the reaction of Al(CH3)3 with HI to form Al(CH3)2I and CH4 in the gas phase was studied in PW6B95-D3(BJ)//ωB97X-D3(BJ), where its ΔrH(298 K) equals -165.1 kJ/mol. the abstraction reaction RuCl4 + SiCl3 → RuCl3 + SiCl4 in the gas phase was studied in PW6B95-D3(BJ)//ωB97X-D3(BJ) (remark: the same calculation in ωB97M-V missed its lab check on transition metals' reaction enthalpies; a ground state's spin is unsure), where its ΔrH(298 K) equals -204.9 kJ/mol. the gas-phase reaction HfCpCl3 + SiH(NH2)3 → HfHCl3 + Si(NH2)3(cyclo[CHCHCHCHCH]) (second reactant: a molecular model of a hydride on nitride; surface modeled: silicon nitride) was studied in ωB97M-V//ωB97X-D3(BJ) (remark: not checked against measurements), where its ΔrH(298 K) equals 189.3 kJ/mol, its ΔGr at 1 bar and 100 °C equals 185.0 kJ/mol, its ΔGr at 1 bar and 200 °C equals 183.9 kJ/mol, its ΔGr at 1 bar and 300 °C equals 182.8 kJ/mol and its ΔGr at 1 bar and 400 °C equals 181.7 kJ/mol. Within PW6B95-D3(BJ)//ωB97X-D3(BJ), the metathesis reaction TaF5 + Si2H6 → TaHF4 + SiH3SiH2F in the gas phase (remark: not checked against measurements) is found to have a ΔrH(298 K) of 53.9 kJ/mol. Within r²SCAN-D4//PBE0-D3(BJ), the gas-phase reaction AlH2(NEtMe) → AlH2(NHMe) + C2H4 (remark: not checked against measurements) is found to have a ΔH_rxn at 298 K of 80.8 kJ/mol. the gas-phase reaction CH2NH → CHNH + H was studied in CCSD(T)//PBE0-D3(BJ) (remark: not checked against measurements), where its ΔrH(298 K) equals 401.3 kJ/mol. Within optB88-vdW//PBE0-D3(BJ), the gas-phase reaction NiCp(NO) → Ni(NO) + Cp (remark: not checked against measurements) is found to have a ΔrH(298 K) of 410.9 kJ/mol. Within rev-vdW-DF2//PBE0-D3(BJ), the gas-phase reaction CF3CHCHC(CF3)O → CF3CHCHCO + CF3 (remark: not checked against measurements) is found to have a ΔrH(298 K) of 296.9 kJ/mol. the metathesis reaction NbI5 + AlH(CH3)2 → NbHI4 + Al(CH3)2I in the gas phase was studied in ωB97M-V//ωB97X-D3(BJ) (remark: not checked against measurements), where its ΔrH(298 K) equals -91.5 kJ/mol, its ΔGr at 1 bar and 100 °C equals -95.6 kJ/mol, its ΔGr at 1 bar and 200 °C equals -96.9 kJ/mol, its ΔGr at 1 bar and 300 °C equals -98.3 kJ/mol and its ΔGr at 1 bar and 400 °C equals -99.6 kJ/mol. Within r²SCAN-D4//PBE0-D3(BJ), the gas-phase reaction AlMe2(OiPr) → AlHMe2 + Me2CO (remark: not checked against measurements) is found to have a ΔH_rxn at 298 K of 190.6 kJ/mol. the gas-phase reaction Te(iPr)2 + NH3 → Te(iPr)(NH2) + C3H8 was studied in CCSD(T)//PBE0-D3(BJ) (remark: not checked against measurements), where its ΔH_rxn at 298 K equals 26.5 kJ/mol. the gas-phase reaction MoO2(tBu-amd)2 + NH3 → MoO2(NH2)(tBu-amd) + HtBu-amd (tBu-amd: N,N'-di-tert-butylacetamidinato) was studied in ωB97M(2)//PBE0-D3(BJ) (remark: not checked against measurements), where its ΔH_rxn at 298 K equals 46.9 kJ/mol. the gas-phase reaction AlBr2I → AlBr2 + I was studied in r²SCAN+rVV10//PBE0-D3(BJ) (remark: not checked against measurements), where its ΔrH(298 K) equals 317.1 kJ/mol. the gas-phase silylation ZrF4 + Si2H6 → Zr(SiH3)F3 + SiH3F was studied in ωB97M-V//ωB97X-D3(BJ) (remark: not checked against measurements), where its ΔrH(298 K) equals 96.6 kJ/mol, its ΔGr at 1 bar and 100 °C equals 89.6 kJ/mol, its ΔGr at 1 bar and 200 °C equals 88.5 kJ/mol, its ΔGr at 1 bar and 300 °C equals 87.5 kJ/mol and its ΔGr at 1 bar and 400 °C equals 86.7 kJ/mol. Within PBE0-D3(BJ), the gas-phase reaction ZrCp2Me2 + NH3 → ZrCpMe2(NH2) + CpH (remark: not checked against measurements) is found to have a ΔH_rxn at 298 K of 109.9 kJ/mol and a ΔS of reaction at T = 298 K and p = 1 bar of 59 J/(mol K). Within r²SCAN-D4//ωB97X-D3(BJ), the gas-phase ligand exchange Ru(EtCp)(dmpd) + AlH3 → RuH(EtCp) + AlH2(dmpd) (dmpd: 2,4-dimethylpentadienyl) (remark: not checked against measurements) is found to have a ΔrH(298 K) of 226.2 kJ/mol.